DFT results

## cubic KRbCd2F6 in Fm-3m
PET-MAD-S 1.6 (machine-learned potential) results
volume: 16.9 Å3/atom

## hexagonal Co3Si in P63/mmc, point defect Ag(Si), 1 out of 6
HSE06 results
remark: doubtful: it includes the strain energy of another functional's geometry
substitution energy E_sub: -8.18 eV

## rhombohedral Y2CSe in R-3m
r2SCAN results
volume: 20.2 Å3/atom

## trigonal BaMgIn3Ga in P3m1
HSE06 results
remark: doubtful: it includes the strain energy of another functional's geometry
mixing enthalpy with respect to P6/mmm BaMgGa4 and P6/mmm BaMgIn4: 18.55 meV atom⁻¹

## rhombohedral Ba2RhNi in R3m
r2SCAN+rVV10 results
volume: 33.0 Å3/atom

## ε-iron monosilicide in P213
HSE06 results
theoretical largest energy gap near the Fermi level: 1.495 eV
theoretical E_gap (HOMO-LUMO): 1.495 eV
measured: band gap 0.05 eV (B20, at low temperature, approximate)

## orthorhombic CaInAlS4 in Cmcm, neutral point defect Ca(In), supercell of 28 atoms
rev-vdW-DF2 results
remark: doubtful
cell spin magnetic moment: 0.328 μB
highest spin magnetic moment among all atomic sites: 0.085 μB

## trigonal Y11ErO18 in P31m
r2SCAN results
highest spin magnetic moment among all atomic sites: 2.927 μB

## tetragonal RbAgC2(110) surface in P4/mmm, slab thickness = 9.5 Å
HISS results
IP: 5.93 eV

## KVS2O8 in R-3, neutral V interstitial, 36-atom cell
HSE06 results
theoretical largest energy gap near the Fermi level: 1.218 eV
theoretical E_gap (HOMO-LUMO): 0.259 eV
cell spin magnetic moment: 11 μB
highest spin magnetic moment among all atomic sites: 2.400 μB

## hexagonal Mn3Cu4Ge2 in P-62m, point defect As(Ge), 1 out of 6
HISS results
remark: doubtful
cell spin magnetic moment: 34.5 μB

## tetragonal PdPtGe(100) surface in I-4m2, slab thickness = 4.0 Å
HSE06 results
WF: 5.02 eV

## orthorhombic Mg8Pd2Sn3(100) surface in Cmmm, slab thickness = 4.3 Å
r2SCAN results
average DOS within approximately ±0.2 eV of the Fermi level: 0.304 states/eV per atom

## orthorhombic RbKS(001) surface in Pnma, slab thickness = 9.4 Å
HSE06 results
average nearest-neighbor distance ⟨dNN⟩: 3.114 angstrom
film thickness measured between the outermost atomic centers: 7.998 angstrom
minimum distance between any two atoms: 3.042 angstrom

## RhPdBi4 in P4/mmm
optB88-vdW results
average DOS within approximately ±0.4 eV of the Fermi level: 0.560 states/eV per atom

## trigonal La3In2Ge(10-10) surface in P-3m1, slab thickness = 9.3 Å
vdW-DF3-opt1 results
remark: doubtful: it includes the strain energy of another functional's geometry
E_surf: 1.02 J/m^2